Computed values

Na<sub>4</sub>KI<sub>5</sub> (Immm, no. 71), neutral V<sub>I</sub> (site 2 of 3), 30-atom simulation cell
functional: HSE06
average outward displacement of the defect's nearest neighbors: -0.069 Å
maximum atomic displacement in the host lattice: 0.140 Å